Computed values

Task: estimate the HSE result for Sr2Mn2O5 in Pbam.
Answer: Λ at κ_cum/κL = 0.5 (HSE06 phonon BTE, 300 K) 17.9 nm, 4ph share of the total scattering rate of heat-carrying phonons at room temperature (HSE06 phonon BTE) 8.1 % and bulk-normalised phonon thermal conductivity κph/κph,bulk at grain size d = 50 nm and T = 300 K (HSE06) 69.4 %

Task: estimate the HSE result for In5SnSb3Te in P1.
Answer: Λ at κ_cum/κL = 0.5 (HSE06 phonon BTE, 300 K) 151.9 nm and 4ph share of the total scattering rate of heat-carrying phonons at room temperature (HSE06 phonon BTE) 14.9 %